According to harmonic transition-state theory on RPBE//rev-vdW-DF2, Mo(C6H6)(CO)3* → Mo(CO)3* + C6H6* on CO-precovered Mo(110) (9.1 CO/nm²) (slab cell with a surface area of 1.75 nm²) (remark: only an estimate, as no saddle converged; may be too fast, as any rise to the separated fragments isn't counted) has a decadic logarithm of the forward rate coefficient in s⁻¹ at 200 °C of -51.8, a decadic logarithm of the forward rate coefficient in s⁻¹ at 300 °C of -40.5, a decadic logarithm of the forward rate coefficient in s⁻¹ at 400 °C of -32.5 and a log10 of the probability of reaction per impinging gas molecule at 300 °C, provided the layer does not block it of -52.7.
According to r2SCAN ΔSCF, an O atom (neighbours Ga at 1.82 Å (which has 3 O), Ga at 1.89 Å (5 O), In at 2.10 Å (6 O); 2.7 Å from the defect) at an O vacancy (charge 0; the missing O was bonded to 3 Ga; nearest metals Ga at 1.4 Å, Ga at 1.6 Å, Ga at 2.3 Å, In at 3.2 Å and In at 3.7 Å) in amorphous In-Ga oxide (In:Ga = 1:2) (remark: not checked against measurements; a learned potential made the glass; includes a lasting rearrangement of the glass) has an O 1s core-level binding energy shift relative to the O average in the defect-free film of -0.88 eV.
At the r2SCAN+rVV10 level, the reaction Zn-O + NH3 → Zn-NH2 + H-O of one molecule with one Zn-O bond in InGaZnO4 glass (at one 1.95 Å bond picked for a low transition state and for a low product, with the attacked Zn bonded to 4 O, and the leaving O to 2 Zn, 1 Ga and 1 In at angles of 90°, 104° and 157° to the bond) (remark: barely checked against measurements; a learned potential made the glass; other bonds change too; probably about 0.2 eV too low, to judge by coupled cluster on molecules; the search is unsure in glasses with a metal; includes the molecule's move from another atom, where it may react more easily; the attacked bond doesn't fully break; a higher saddle may lie on the way) shows a ΔE‡ relative to the molecule's lowest minimum beside the bond of 0.84 eV.
At the RPBE ΔSCF on r2SCAN+rVV10 geometries level, a surface Ru atom (bonded to H and 9 Ru; level with the adsorbate-free surface's top heavy atom; one of 2 alike) beside intact adsorbed Ta(NtBu)(NEt2)3 on bare Ru(0001) slab (surface coverage 0.63 nm⁻²) (remark: its lab check passed, but had no case like this) shows a BE(Ru 3d5/2) relative to the Fermi edge with single-line experimental calibration of 279.67 eV and a Ru 3d5/2 core-level shift with respect to the substrate line of -0.33 eV.
At the transition-state theory on rev-vdW-DF2//r2SCAN+rVV10 level, the etch step (*N)2(*NH)GeF + HCl(g) → (*N)2GeClF···*NH2 (HCl adding across the Ge-N back bond (to *NH); Ge in place of the reacting Si atom) on (0001) surface of β-Si3N4 terminated by NH2 (6.0 nm⁻²) and NH (6.0 nm⁻²) (A_cell = 1.50 nm²) (remark: r2SCAN+rVV10 missed its lab check on barriers; a higher saddle may lie on the way; a proton is already shared or passed in the adsorbed state) shows a log10 of the forward rate constant (s⁻¹) at 25 °C, starting from the adsorbed reactant of -6.0, a log10 of the forward rate constant (s⁻¹) at 250 °C, starting from the adsorbed reactant of 2.2 and a log10 of the forward rate constant (s⁻¹) at 600 °C, starting from the adsorbed reactant of 6.6.
According to PBE0-D3(BJ)/SMD//B3LYP-D4 with no outer waters, the aqueous conversion of [TaO(C6H5O7)(OH)2]²⁻ (distorted octahedral, singlet, ligand bound by 1 alcohol O and 2 carboxyl O, protonated at carboxyl O) to [Ta(C6H5O7)(OH)4]²⁻ (octahedral, singlet, ligand bound by 1 alcohol O and 1 carboxyl O, protonated at carboxyl O) (balanced by liquid water; ligand, in any protonation state: citrate) (remark: not checked against measurements) has a ΔG°(25 °C) of 30.2 kJ/mol.
According to HSE06 on r2SCAN geometries, an O atom (bonded to 2 Ga and 1 Zn; 3.11 Å from the defect) at an O vacancy with one H 3.7 Å away (charge -1; as H on metal; the missing O was bonded to 2 Ga and 1 Zn; the metals nearest to the vacant site are Zn at 1.4 Å, In at 1.9 Å, Zn at 2.3 Å, Ga at 3.0 Å and Zn at 3.3 Å) in amorphous indium gallium zinc oxide with an atomic ratio of In:Ga:Zn = 1:1:2 (remark: such values missed their lab check; a learned potential made the glass; metals trap two of the electrons, and in HSE06 such forms are almost never as stable as charge +1) has a ¹⁷O quadrupolar coupling constant C_Q of 5.89 MHz.
At the r2SCAN molecular dynamics level, one impact of a neutral 25 eV He atom on bare W(100) (incident along the normal, on a line that passes 1.18 Å from W at the top and 1.79 Å from W at the top, slab at 0 K) (remark: one trajectory, not a mean) shows a kinetic energy of the atoms remaining in or on the target in the last MD frame (351 fs) of 6.45 eV, a ΔE_pot at end of run (351 fs) of 7.47 eV and an energy transferred to the surrounding solid, modelled by damping, over the full 351 fs trajectory of 4.25 eV.
At the r2SCAN-D4//ωB97X-D3(BJ) (ωB97X-V for some structures) level, gas-phase Si2H6 activation by MoI4 through oxidative addition to yield Mo(SiH3)2I4 (remark: the same calculation in ωB97M-V missed its lab check on activation energies; DFT didn't confirm the whole path; spin-contaminated) shows a TS enthalpy at 298 K relative to separated reactants (singlet pathway, step 1 of 2) of 38.3 kJ/mol.
According to r2SCAN + Kubo-Greenwood on PBEsol geometries, amorphous Co65Ta35 (melt-quenched, begun with parallel moments, atoms at rest, two spin channels in parallel) (remark: the same calculation in PBEsol missed its lab check on glasses; spin mixing could raise it; from only two cells; some moments ended antiparallel, which may not be the lowest order; this functional tends to overestimate metals' moments; a learned potential made the glass) has a residual dc resistivity of 171 uOhm cm.
At the r2SCAN on HSE06 geometries level, a Sn–Be defect pair (Sn_{C}–Be_{C}) in cubic diamond (carbon) (charge -1, spin 1/2, about C3v symmetry, nucleus: C with 3 C at 1.52 Å, 1 Be at 1.62 Å and 1 Sn at 2.46 Å, 1.62 Å from the atom with the most spin, mean of 3 alike) (remark: in a test radical the isotropic part was over 25% off the all-electron value) shows a carbon-13 contact hyperfine coupling of 6.46 MHz and a ¹³C anisotropic hyperfine parameter b (A∥ = a + 2b) of 7.16 MHz.
According to HSE06 ΔSCF on r2SCAN+rVV10 geometries, a C atom (bonded to H, O and 2 C) of intact adsorbed AlMe2(OiPr) on α-cristobalite SiO2(101) with 4.9 F per nm² (coverage 0.61 per nm²) (remark: not checked against measurements) has an E_B(C 1s) − E_B(C 1s of C bonded to H, O and 2 C in gaseous AlMe2(OiPr)) of 1.43 eV.
At the harmonic transition-state theory on RPBE//rev-vdW-DF2 level, the reaction Ta(N(CH3)2)4(NH2)* → Ta(N(CH3)2)3(NH2)* + N(CH3)2* on N-terminated ε-TaN(10-11) shows a decadic logarithm of the forward rate coefficient in s⁻¹ at 200 °C of 11.0, a decadic logarithm of the forward rate coefficient in s⁻¹ at 300 °C of 11.2, a decadic logarithm of the forward rate coefficient in s⁻¹ at 400 °C of 11.4 and a log10 of the reverse rate constant in s⁻¹ at 300 °C, per site at unit coverages of -10.7.
At the LAK on r2SCAN geometries level, Zn2SnO4 (P4122) containing 7.7×10²⁰ cm⁻³ substitutional In on Zn sites (3.12% site fraction) (ordered neutral dopants, site CN = 6 (O neighbors), undoped-host lattice (r2SCAN), site sym. 2, w/o SOC) (remark: not checked against measurements; another form is close in energy, and other methods may prefer it) shows a number of delocalised electrons contributed per dopant of 1.
According to LC-ωPBE-D3(BJ)/SMD//B3LYP-D4, hydrolysis of the Si–N bond in the silicon nitride cluster model Si(NH2)2(OH)-NHSiH3 by water in aqueous solution (microsolvated with 1 extra H2O, in neat H2O, associative (via adduct)) (remark: this method missed its lab check) has a ΔG of the reactant complex vs. separated reactants (25 °C) of 13.4 kJ/mol, a G_rel of the 1st TS (Si–O formation with 2-fold H transfer, 25 °C, separated reactants as reference) of 70.8 kJ/mol, a G(first intermediate, adduct) − G(separated reactants) at 25 °C of -7.8 kJ/mol, a ΔG of the second intermediate vs. separated reactants (adduct, 25 °C) of 42.9 kJ/mol, a Gibbs free energy of the third intermediate (adduct) relative to the separated reactants at 25 °C of 32.8 kJ/mol and a G(TS4) − G(separated reactants) for Si-N cleavage at 25 °C of 36.2 kJ/mol.
According to r²SCAN, (111) cleavage through a layer of interstitial H in Rh (elemental rhodium) (Fm-3m, no. 225) (H on the relaxed fracture surface, cleaved across a 2.19 Å interplanar gap, 31.98 H atoms/nm² in the plane (2 per primitive planar cell), neutral supercell) has an electron work function (of the face with H) of 5.3 eV.
According to optB86b-vdW on r2SCAN geometries, Be migration by the vacancy mechanism in Ta2N (P-31m) (on Ta's site, paired with a vacancy of Ta) (remark: the same calculation in r2SCAN missed its lab check) has an E_a for diffusion at constant c_v of 2.80 eV.
According to HSE06 on r2SCAN geometries, an O atom (bonded to 3 Ga and 1 Zn; 2.90 Å from the defect) at an O vacancy (charge 0; the missing O was bonded to 3 Ga and 1 Zn; nearest metals Ga at 1.4 Å, Ga at 1.8 Å, Zn at 2.6 Å, Ga at 2.8 Å and Ga at 3.5 Å) in a-GaZnO (Ga:Zn = 5:1) (remark: such values missed their lab check; a learned potential made the glass; includes a lasting rearrangement of the glass) has a ¹⁷O quadrupolar coupling constant C_Q of 2.93 MHz.
At the r2SCAN+rVV10 level, one N2 molecule in GeO2 glass (most favorable site in one cell, center to nearest glass atom 2.77 Å before insertion, shortest contact after insertion 2.85 Å for N–O) (remark: not checked against measurements; a learned potential made the glass) shows an E_sol (vs. free gas, < 0 if bound) of -0.26 eV and a zero-point correction to the dissolution energy of 0.03 eV.
At the HSE06 band edges on the r2SCAN+rVV10 line-up level, a short-circuited ZrB2(0001)/HfO2(001)/ZrB2(0001) capacitor with a polar Pca2_1 film and Zr-terminated electrodes (8 cation layers thick, AlB2-type ZrB2 strained to match the film, abrupt interfaces, single domain, polarization referenced to cubic fluorite) (remark: this method missed its lab check) shows an electron barrier height for polarization directed away from the interface of 1.58 eV, an n-type SBH (polarization into the interface) of 0.94 eV, a φ_Bp at the interface where P points from the electrode into the film of 4.53 eV and a hole barrier height for polarization directed toward the interface of 5.17 eV.
At the binary-encounter-Bethe (BEB) theory on G0W0 levels//ωB97X-D3(BJ) level, gaseous TiCl4(SMe2) (name: tetrachloro(dimethyl sulfide)titanium) (remark: not checked against measurements) shows a maximum total electron ionization cross section σ_max of 27.5 Å² and an incident electron energy at maximum ionization cross section of 69 eV.
According to r2SCAN ΔSCF on HSE06 geometries, a Ga atom (bonded to 3 N at 1.97 to 2.08 Å and 1 Ga at 2.67 Å; 1.8 Å from the defect's centre; 3.5 Å into the GaN from the interface at the Ga face (0001) of GaN) at an N vacancy (charge -1; 4.2 Å into the GaN from the interface at the Ga face (0001) of GaN) in a stack of Al0.25Ga0.75N grown pseudomorphically on GaN(0001) (remark: atoms' shifts narrowly missed their lab check; one small model of the interface; the alloy is an ordered stand-in) has a Ga 2p BE shift (reference: mean line position inside defect-free GaN) of -0.82 eV.
According to G0W0@ωB97X-D3(BJ)//ωB97X-D3(BJ), gaseous MnCp(CO)2(OH2) (name: aquadicarbonyl(cyclopentadienyl)manganese) (remark: not checked against measurements) has an electron binding energy of occupied level 13, numbered downward from the highest with degenerate levels taken together of 15.2 eV, an electron binding energy of occupied level 14, numbered downward from the highest with degenerate levels taken together of 16.2 eV, an electron binding energy of occupied level 15, numbered downward from the highest with degenerate levels taken together of 17.5 eV, an electron binding energy of occupied level 16, numbered downward from the highest with degenerate levels taken together of 17.7 eV, an electron binding energy of occupied level 17, numbered downward from the highest with degenerate levels taken together of 18.0 eV and an electron binding energy of occupied level 18, numbered downward from the highest with degenerate levels taken together of 18.1 eV.
According to HISS, oxygen interstitial defect in amorphous In-Ga-Zn oxide of metal composition In:Ga:Zn = 1:4:1 (site hosting a peroxo group at defect charge 0, one O having Ga and In neighbors at 1.94 and 2.22 Å respectively, its partner two Ga at 1.93 and 2.27 Å) (remark: a learned potential made the glass; not checked against measurements, and a related check on crystals missed; one site in one model) has an E_c − ε(-2/0) of 2.23 eV and an ε(-2/0) − E_v of 1.79 eV.
At the PBEsol level, an uncharged 180° domain wall in an SnS-type monolayer of Ge2SSe (Ge and S above, Ge and Se below) (walls begun at an upper-metal row, 6 cells per period with two walls) (remark: not checked against measurements; the wall may be at a saddle, and functionals differ widely) shows a domain wall energy (negative if stripe domains are favored) of 43.85 meV/Å and a peak polar displacement between the walls normalised to that of the uniformly polarised layer of 0.78.
According to DD-PBE0 on HSE06 geometries, a Li–Ge defect pair (Li_{Al}–Ge_{Al}) in AlN (aluminium nitride) (charge 0, spin 1/2, about Cs symmetry, nucleus: Al with 4 N at 1.87 to 1.90 Å, 1.89 Å from the atom with the most spin) has a ²⁷Al C_Q of 4.57 MHz and a net unpaired spin inside the atomic Voronoi polyhedron of -0.001 electrons.
At the HSE06 on r2SCAN geometries level, a Zn atom (bonded to 4 O; 3.89 Å from the defect) at an O vacancy holding one H (charge +1; as H on metal; the missing O was bonded to 1 Ga and 3 Zn; nearest metals Zn at 1.7 Å, Zn at 2.1 Å, Zn at 2.2 Å, Ga at 3.0 Å and Zn at 3.4 Å) in a-GaZnO (Ga:Zn = 1:5) (remark: such values missed their lab check; a learned potential made the glass) shows a ⁶⁷Zn NQCC (C_Q) of 18.1 MHz.
According to HSE06 on r2SCAN geometries, ZnS (zinc monosulfide) (P6_3mc, no. 186) (wurtzite, uniaxial tension along [10-10], all other stress components relaxed) (remark: on a coarse k-mesh that may miss the band edges) has a band gap at the r2SCAN maximum stress of 2.55 eV.
At the rev-vdW-DF2 level, an ordered monolayer of the alkene C6H12 (Si-H* + R-CH=CH2 → Si-CH2CH2R*, R = butyl) on (110) face of Si with one Si–H bond per top-layer atom (molecules packed at 4.79 per nm², 2 to a cell) (remark: this kind of calculation missed its lab check; such changes were mostly too negative) shows a Φ_coated − Φ_uncoated (step in E_vac at zero band bending) of -0.70 eV.
At the CCSD(T)//ωB97X-D3(BJ) level, the gas-phase ligand exchange SiH2(OCH3)2 + BH3 → SiH3OCH3 + BH2OCH3 (remark: not checked against measurements) shows a reaction enthalpy ΔH_r (298 K) of -39.4 kJ/mol.
According to RPBE on r2SCAN geometries, vacancy-assisted Os migration in RhAl (rhodium aluminide) (Pm-3m, no. 221) (at a Rh lattice site with a paired Rh vacancy, rich limits bounded by the pure elements or by spontaneously forming vacancies, no competing compounds included) (remark: the same calculation in r2SCAN missed its lab check; diffusion in real samples may be far faster) has an E_a for diffusion, equilibrium c_v, Rh-rich of 5.88 eV and an E_a for diffusion, equilibrium c_v, Al-rich of 4.29 eV.
At the RPBE//rev-vdW-DF2 level, *MoNI3 + *H → *MoNI2 + *HI over Mo/N-terminated β-phase Mo2N(001) (remark: the program warned about an electronic state; the barrier may be far too high, as the path may not begin at the reactant's lowest pose; the path's real top is probably higher; probably too high; only an estimate, as no saddle converged) shows a reaction barrier referenced to the separately adsorbed reactants of 2.04 eV.